r2SCAN meta-GGA predicts that an O atom (bonded to 2 In, 1 Ga and 1 Zn; 3.08 Å from the defect) at an O vacancy (charge 0; the missing O was bonded to 1 In, 1 Ga and 1 Zn; nearest metals In at 1.4 Å, Ga at 1.6 Å, Zn at 2.3 Å, Zn at 2.8 Å and Zn at 3.0 Å) in InGaZnO₄ in the amorphous phase (remark: not checked against measurements; a learned potential made the glass; with the core hole its sign may differ) has a ΔE_B(O 1s, initial state) with respect to the pristine-film O average of -0.01 eV and an initial-state oxygen 1s core-electron binding energy minus that of the same atom without the defect of -0.26 eV.